Simulation summary

When 2H-MoSe2 (space group P63/mmc) with Sn replacing 4.17% of the Mo atoms (6.7×10²⁰ cm⁻³) (bulk layered host at its undoped r2SCAN+rVV10 lattice constants, regularly spaced neutral dopants, without spin-orbit effects) is calculated with r2SCAN on r2SCAN+rVV10 geometries (remark: not checked against measurements), the shift on doping of the fourth-lowest level into which the conduction band edge splits (majority spin) is 0.178 eV and the spectral weight of the fourth-lowest level into which the conduction band edge splits (majority spin) is 17 %.
When 4H-SiC (P63mc) with V on 1.56% of the Si sites (7.6×10²⁰ cm⁻³) (periodic array of neutral dopants, site beside 4 C (quasi-cubic), at the undoped r2SCAN lattice, site symmetry m, no spin-orbit coupling) is calculated with TASK on r2SCAN geometries (remark: not checked against measurements; another form is close in energy, and other methods may prefer it), the shift on doping of the fourth-lowest level into which the conduction band edge splits (majority spin) is 0.081 eV and the spectral weight of the fourth-lowest level into which the conduction band edge splits (majority spin) is 37 %.